Simulation summary

Y₆NiGe₂ (#189)
functional: r2SCAN
formation energy: -0.6 eV per atom

V2Ir9Zn (P4/mmm), Cr substituting for V, 1 in 8
functional: LDA
density of states within about 0.4 eV of the Fermi level: 0.798 states/eV per atom

Pb₈Te (#139)
functional: r2SCAN+SOC
remark: doubtful: it includes the strain energy of another functional's geometry
formation energy: 0.0 eV per atom

SnZnSSe (P3m1)
functional: LDA
hole mass (harmonic mean over directions): 0.246 m_e

Pt₂Te (0001) (#194), film thickness 13.0 Å
functional: r2SCAN+SOC
work function: 4.9 eV

Co (P6/mmm), (11-20) surface, 9.7 Å film
functional: PBEsol
surface energy: 2.6 J/m²
experimental value: Co (Fm-3m): mean surface energy = 2.282 J/m² (high temperature, near melting point)

MnFe2Ni9 (Cmmm)
functional: SevenNet-l3i5 (machine-learned potential)
bulk modulus: 178 GPa

PdNb₂S₆ (#12)
functional: optB88-vdW
density of states within about 0.4 eV of the Fermi level: 0.169 states/eV per atom